Compound; Symmetry; Functional; Remark; Formation energy referenced to the P4/mbm phases of Tl3GeF7 and Tl3SiF7 [meV atom⁻¹]
Tl6SiGeF14; Cmmm; RPBE; doubtful: it includes the strain energy of another functional's geometry; 0.369